First-principles data

Calculations on an O atom (of a hydroxyl; neighbours In at 2.08 Å (which has 5 O), In at 2.10 Å (5 O); H at 0.997 Å; 1.0 Å from the defect) at interstitial H (charge +1; as a hydroxyl; nearest metals Zn at 2.5 Å, In at 2.6 Å, In at 2.7 Å, In at 3.1 Å and Zn at 3.1 Å) in amorphous indium-zinc oxide (2:1 In:Zn) with LAK ΔSCF on r2SCAN geometries (remark: a learned potential made the glass; includes a lasting rearrangement of the glass; without the cell's charged background, about 0.2 eV higher per unit of positive charge) yield an O 1s XPS binding energy shift vs. the mean over O atoms in the defect-free film of 1.16 eV.
Calculations on an O atom (of a hydroxyl; neighbours Ga at 1.96 Å (which has 5 O), Ga at 1.97 Å (6 O), Ga at 2.33 Å (5 O); H at 0.966 Å; 0.97 Å from the defect) at interstitial H (charge -1; as a hydroxyl; nearest metals Ga at 2.5 Å, Ga at 2.6 Å, Ga at 2.9 Å, Ga at 3.2 Å and Ga at 3.2 Å) in amorphous Ga2O3 with LAK ΔSCF on r2SCAN geometries (remark: a learned potential made the glass; it may ionize in a larger cell; metals trap two of the electrons; without the cell's charged background, about 0.2 eV higher per unit of positive charge) yield an O 1s XPS binding energy shift vs. the mean over O atoms in the defect-free film of 1.16 eV.
With PBEsol ΔSCF on HSE06 geometries, we obtain for an O atom (bonded to 2 Si at 1.60 to 1.64 Å with an angle of 123°; 2.7 Å from the defect's centre; 2.3 Å into the amorphous SiO2 from the interface) at interstitial H (charge -1; 4.5 Å into the amorphous SiO2 from the interface) in a stack of amorphous Al2O3 film on amorphous SiO2 (remark: atoms' shifts narrowly missed their lab check; one small model of the interface; includes this model's interface dipole) an O 1s XPS peak shift toward higher binding energy from the average position inside the amorphous Al2O3 before the defect is introduced of -0.82 eV, a ΔE_init(O 1s) relative to the mean binding energy inside defect-free a-Al2O3 of -1.34 eV and a ΔBE(O 1s), final-state component, w.r.t. avg. BE inside defect-free a-Al2O3 of 0.52 eV.
With PBEsol ΔSCF on HSE06 geometries, we obtain for an O atom (bonded to 1 Si at 1.59 Å and 1 Hf at 1.97 Å with an angle of 129°; 3.0 Å from the defect's centre; 0.3 Å into the amorphous SiO2 from the SiO2/HfO2 interface nearest the channel's upper face) at an O vacancy (charge 0; 0.9 Å into the amorphous HfO2 from the SiO2/HfO2 interface nearest the channel's upper face) in a stack of Si(110)/SiO2/HfO2 stack (remark: atoms' shifts narrowly missed their lab check; one small model of the interface) an O 1s binding energy shift with respect to the average peak position within the amorphous SiO2 on top of the channel without the defect of -1.43 eV, an initial-state contribution to the O 1s core-level shift, referenced to the mean line in the defect-free amorphous SiO2 on the channel's upper face of -0.84 eV and a screening contribution to the O 1s CLS vs. the mean line in defect-free amorphous SiO2 on the upper face of the channel of -0.59 eV.
With LAK ΔSCF on r2SCAN geometries, we obtain for an O atom (neighbours Ga at 1.97 Å (which has 4 O), Zn at 2.00 Å (5 O), Ga at 2.04 Å (5 O), In at 2.16 Å (6 O); H at 2.25 Å; 2.25 Å from the defect) at interstitial H (charge -1; as H on metal; nearest metals Ga at 1.6 Å, Ga at 1.8 Å, Zn at 2.8 Å, Ga at 3.1 Å and In at 3.2 Å) in amorphous In-Ga-Zn oxide (In:Ga:Zn = 1:4:1) (remark: not checked against measurements; a learned potential made the glass; usually not the lowest form at this charge; without the cell's charged background, about 0.2 eV higher per unit of positive charge) an O 1s XPS binding energy shift vs. the mean over O atoms in the defect-free film of -0.38 eV.
Calculations on the magnesium-lithium pair (Mg_Hf–Li_i) in monoclinic hafnium oxide (charge -1, atom: O with 1 Li at 2.02 Å, 2 Hf at 2.03 to 2.11 Å and 1 Mg at 2.17 Å, 2.0 Å from the defect) with PBEsol ΔSCF on r2SCAN geometries (remark: such values missed their lab check) yield an O 1s core-level shift relative to the same site in the perfect crystal of -0.59 eV and an O 1s core-level binding energy shift relative to the average over O sites in the perfect crystal of -0.83 eV.
With HSE06 ΔSCF on r2SCAN geometries, we obtain for an O atom (neighbours Ga at 1.81 Å (which has 4 O), Ga at 1.85 Å (4 O), In at 2.18 Å (5 O); 3.27 Å from the defect) at an O vacancy holding one H (charge +1; as H on metal; the missing O was bonded to 1 In and 2 Ga; nearest metals Ga at 1.6 Å, In at 2.3 Å, Ga at 2.7 Å, Ga at 2.9 Å and Ga at 3.2 Å) in amorphous indium-gallium oxide (1:5 In:Ga) (remark: not checked against measurements; a learned potential made the glass; includes a lasting rearrangement of the glass; without the cell's charged background, about 0.2 eV higher per unit of positive charge) an O 1s XPS binding energy shift vs. the mean over O atoms in the defect-free film of -0.28 eV.
Calculations on interstitial silver (Ag_i) in α-alumina (charge +1, atom: O with 4 Al at 1.89 to 2.12 Å and 1 Ag at 2.18 Å, 2.2 Å from the defect) with PBEsol ΔSCF on r2SCAN geometries (remark: such values missed their lab check; metastable, as the same atoms form a lower defect) yield an O 1s core-level binding energy shift from the defect-free crystal of 0.15 eV.
With PBEsol ΔSCF on HSE06 geometries, we obtain for an O atom (bonded to 2 Si at 1.64 to 1.66 Å with an angle of 154°; 2.2 Å from the defect's centre; 0.5 Å into the amorphous SiO2 from the interface) at a regular Si-Si bond with added F (charge -1; 0.3 Å into the amorphous SiO2 from the interface) in a stack of Si(001) with an overlayer of SiO2 (remark: atoms' shifts narrowly missed their lab check; one small model of the interface; the passivant doesn't stay bonded at the defect) an O 1s core-level shift (CLS) referenced to the same atom in the defect-free cell of -0.43 eV, an initial-state O 1s binding energy shift relative to the same atom in the defect-free structure of -0.46 eV and a final-state term of ΔE_B(O 1s) relative to the same atom in the defect-free model of 0.03 eV.
With LAK ΔSCF on r2SCAN geometries, we obtain for an O atom (neighbours Ga at 1.84 Å (which has 4 O), Ga at 1.89 Å (4 O), Zn at 2.01 Å (5 O); 2.53 Å from the defect) at an O vacancy with one H 3.9 Å away (charge -1; as H on metal; the missing O was bonded to 2 In and 1 Ga; the metals nearest to the vacant site are In at 1.6 Å, In at 2.0 Å, In at 2.9 Å, In at 3.5 Å and Ga at 3.5 Å) in amorphous InGaZnO4 of low density (5.24 g/cm³) (remark: not checked against measurements; a learned potential made the glass; metals trap two of the electrons, and in HSE06 such forms are almost never as stable as charge +1; without the cell's charged background, about 0.2 eV higher per unit of positive charge) an O 1s XPS binding energy shift vs. the mean over O atoms in the defect-free film of 0.21 eV.
Calculations on the tantalum-vacancy pair (Ta_Hf–Va_Hf) in HZO (Pc, #7) (polar orthorhombic phase, Hf and Zr in alternate (001) planes, charge -3, atom: O with 1 Ta at 1.97 Å and 2 Zr at 2.10 to 2.23 Å, 2.0 Å from the defect) with PBEsol ΔSCF on r2SCAN geometries (remark: such values missed their lab check) yield an O 1s core-level shift relative to the same site in the perfect crystal of -0.83 eV and an O 1s core-level binding energy shift relative to the average over O sites in the perfect crystal of -0.60 eV.
Calculations on an O atom (bonded to 2 Si at 1.63 Å with an angle of 135°; 4.0 Å from the defect's centre; 4.5 Å into the amorphous SiO2 from the other interface) at interstitial H (charge +1; 6.7 Å into the amorphous SiO2 from the interface) in a stack of monoclinic HfO2(001) on amorphous SiO2 with HSE06 ΔSCF (remark: atoms' shifts narrowly missed their lab check; one small model of the interface) yield an O 1s core-level shift (CLS) referenced to the same atom in the defect-free cell of 0.78 eV.
Calculations on an O atom (neighbours Ga at 1.86 Å (which has 4 O), In at 2.04 Å (5 O), In at 2.31 Å (5 O); 1.98 Å from the defect) at an O vacancy (charge +2; the missing O was bonded to 1 In and 2 Ga; nearest metals Ga at 2.2 Å, In at 2.2 Å, Ga at 2.8 Å, Zn at 3.0 Å and In at 3.1 Å) in In-Ga-Zn oxide (amorphous, 2:3:1 metal atomic ratio) with HSE06 ΔSCF on r2SCAN geometries (remark: not checked against measurements; a learned potential made the glass; without the cell's charged background, about 0.2 eV higher per unit of positive charge) yield an O 1s XPS binding energy shift vs. the mean over O atoms in the defect-free film of 0.30 eV.
With HSE06 ΔSCF on r2SCAN geometries, we obtain for Sc on Ti's site next to Sc on Ti's site in tetragonal SrTiO3 (I4/mcm) (charge 0, atom: O with 2 Sc at 1.98 to 2.02 Å and 2 Sr at 2.47 to 2.56 Å, 2.0 Å from the defect) (remark: such values missed their lab check) an O 1s core-level shift relative to the same site in the perfect crystal of -0.51 eV and an O 1s core-level binding energy shift relative to the average over O sites in the perfect crystal of -0.52 eV.
With r2SCAN ΔSCF, we obtain for an O atom (neighbours Ga at 1.85 Å (which has 5 O), Ga at 1.87 Å (5 O), In at 2.11 Å (6 O)) in In-Ga-Zn oxide (amorphous, 1:2:1 metal atomic ratio) (defect-free, quenched sample 7) (remark: not checked against measurements; a learned potential made the glass) an O 1s XPS binding energy shift vs. the mean over O atoms in the defect-free film of -0.58 eV.
With r2SCAN ΔSCF, we obtain for an O atom (neighbours Ga at 1.85 Å (which has 5 O), Ga at 1.96 Å (5 O), In at 2.08 Å (5 O)) in amorphous indium-gallium oxide (2:1 In:Ga) (defect-free, quenched sample 5) (remark: not checked against measurements; a learned potential made the glass) an O 1s XPS binding energy shift vs. the mean over O atoms in the defect-free film of 0.14 eV.